Computed values

Calculations on Ca/Ti co-substituted wurtzite GaN with cation-site fractions of 4.17% Ca and 4.17% Ti (σ = 0, Ga44Ca2Ti2N48 SQS (one configuration), homogeneous P reversal, wurtzite → h-BN-like → inverted wurtzite) with r2SCAN+rVV10 (remark: not checked against measurements) yield a switching barrier of 421.4 meV per formula unit, an energy of the reversed state relative to the start, with the dopants left in place of 2.7 meV per formula unit and a spontaneous polarization (half the charge switched along c) of 131.3 μC/cm².

Calculations on Hf0.5Zr0.5O2 (polar orthorhombic Pca2₁) doped with Pb on 6.25% of the cation sublattice and charge-balanced by vacancies on 3.12% of O sites (unstressed, one Hf15Zr15Pb2O62 SQS, +P to −P along the lowest unconstrained path located, 32 f.u. switched) with HSE06 on r2SCAN+rVV10 geometries (remark: not checked against measurements) yield a switching barrier of 41.2 meV per formula unit.

Calculations on Hf0.5Zr0.5O2 (polar orthorhombic, No. 29) doped with Gd and Nb on 12.5% and 12.5% of the cation sites respectively (zero stress, single Hf12Zr12Gd4Nb4O64 SQS, homogeneous polarization switching via Pbcm, O ions crossing the cation planes) with DFT-LDA (remark: not checked against measurements) yield a switching barrier of 120.8 meV per formula unit, an energy of the reversed state relative to the start, with the dopants left in place of 0.7 meV per formula unit and a spontaneous polarization (half the charge switched along c) of 66.0 μC/cm².

With DFT (PBEsol), we obtain for w-Ga0.75Sc0.25N:Lu with Lu at 8.33% of cation sites (σ = 0, Ga32Sc12Lu4N48 SQS (one configuration), homogeneous P reversal, wurtzite → h-BN-like → inverted wurtzite) (remark: not checked against measurements) a switching barrier of 194.5 meV per formula unit, an energy of the reversed state relative to the start, with the dopants left in place of 6.5 meV per formula unit and a spontaneous polarization (half the charge switched along c) of 114.7 μC/cm².

Calculations on Hf0.5Zr0.5O2 (polar orthorhombic Pca2₁) doped with Ga on 6.25% of the cation sublattice and charge-balanced by vacancies on 1.56% of O sites ((001) film, 0% biaxial strain, Hf15Zr15Ga2O63 SQS cell, homogeneous polarization switching via the tetragonal phase) with DFT (PBEsol) (remark: not checked against measurements) yield a switching barrier of 42.9 meV per formula unit, an energy of the reversed state relative to the start, with the dopants left in place of 32.8 meV per formula unit and a spontaneous polarization (half the charge switched along c) of 46.0 μC/cm².

With r2SCAN+rVV10, we obtain for polar orthorhombic (Pca21) ZrO2 ((111) film at +3% biaxial strain, uniform polarization reversal with the polar and spacer layers swapping roles) (remark: not checked against measurements; another path to the same state is lower) a switching barrier of 62.1 meV per formula unit.

Calculations on Hf0.5Zr0.5O2 (polar orthorhombic, No. 29) doped with Al and Ta on 6.25% and 6.25% of the cation sites respectively (zero stress, single Hf14Zr14Al2Ta2O64 SQS, homogeneous polarization switching via Pbcm, O ions crossing the cation planes) with r2SCAN meta-GGA (remark: not checked against measurements) yield a switching barrier of 158.0 meV per formula unit, an energy of the reversed state relative to the start, with the dopants left in place of 2.5 meV per formula unit and a spontaneous polarization (half the charge switched along c) of 76.8 μC/cm².

Calculations on Mg/Hf co-substituted wurtzite AlN with cation-site fractions of 8.33% Mg and 8.33% Hf (unstressed, one Al40Mg4Hf4N48 SQS, +P to −P along the lowest unconstrained path located, 48 f.u. switched) with r2SCAN meta-GGA (remark: not checked against measurements) yield a switching barrier of 80.2 meV per formula unit.

With DFT-LDA, we obtain for Ce-doped polar orthorhombic ZrO2 (Pca2₁) with Ce on 6.25% of cation sites ((111) thin film, in-plane biaxial strain -1%, one Zr30Ce2O64 quasirandom supercell, homogeneous ferroelectric switching along the Pbcm path in which O²⁻ penetrates the cation planes) (remark: not checked against measurements) a switching barrier of 128.0 meV per formula unit, an energy of the reversed state relative to the start, with the dopants left in place of 2.7 meV per formula unit and a spontaneous polarization (half the charge switched along c) of 67.3 μC/cm².

Calculations on Li/In co-substituted wurtzite ZnO with cation-site fractions of 8.33% Li and 8.33% In (unstressed, one Zn40Li4In4O48 SQS, +P to −P along the lowest unconstrained path located, 48 f.u. switched) with DFT-LDA (remark: not checked against measurements) yield a switching barrier of 53.1 meV per formula unit.

Calculations on ZrO2 (polar orthorhombic Pca2₁) doped with Al on 12.5% of the cation sublattice and charge-balanced by vacancies on 3.12% of O sites (zero stress, single Zr28Al4O62 SQS, homogeneous polarization switching via Pbcm, O ions crossing the cation planes) with HSE06 on r2SCAN+rVV10 geometries (remark: not checked against measurements; the polar phase is strongly distorted) yield a switching barrier of 185.4 meV per formula unit.

With HSE06 on r2SCAN+rVV10 geometries, we obtain for ZrO2 (polar orthorhombic Pca2₁) doped with Sc on 6.25% of the cation sublattice and charge-balanced by vacancies on 1.56% of O sites ((111) thin film, in-plane biaxial strain -2%, one Zr30Sc2O63 quasirandom supercell, homogeneous ferroelectric switching along the Pbcm path in which O²⁻ penetrates the cation planes) (remark: not checked against measurements) a switching barrier of 151.3 meV per formula unit.